First-principles data

Crystal & System & Functional & Remark & Result \\
\hline
gas-phase reaction InH3 → InH + H2 & - & ωB97M-V//PBE0-D3(BJ) & not checked against measurements & ΔrH(298 K) 19.0 kJ/mol; Gibbs energy change on reaction at 298 K and 1 bar -14 kJ/mol; Gibbs energy change on reaction at 500 K and 1 bar -36 kJ/mol; Gibbs energy change on reaction at 700 K and 1 bar -59 kJ/mol \\
gas-phase oxidative addition of SiH2Cl2 to W(CO)5 to form WH(SiHCl2)(CO)5 & - & PBE0-D3(BJ)//ωB97X-D3(BJ) & the same calculation in ωB97M-V missed its lab check on transition metals' reaction enthalpies; the bond is only partly broken in the product & reaction enthalpy ΔHr (298 K) -98.5 kJ/mol \\
protolysis reaction NbF5(g) + (CH3)2NNH2(g) → Nb(CH3N(CH3)NH)F4(g) + HF(g) & - & ωB97M-V//ωB97X-D3(BJ) & this method missed its lab check on transition metals' reaction enthalpies & reaction enthalpy ΔHr (298 K) 11.7 kJ/mol; Gibbs free energy of reaction at 100 °C and 1 bar 20.4 kJ/mol; Gibbs free energy of reaction at 200 °C and 1 bar 22.9 kJ/mol; Gibbs free energy of reaction at 300 °C and 1 bar 25.0 kJ/mol; Gibbs free energy of reaction at 400 °C and 1 bar 27.1 kJ/mol \\
the gas-phase reaction Cu(acac)2 + HF → CuF(acac) + Hacac & acac: acetylacetonato & r2SCAN-D4//PBE0-D3(BJ) & not checked against measurements & ΔrH(298 K) 72.8 kJ/mol \\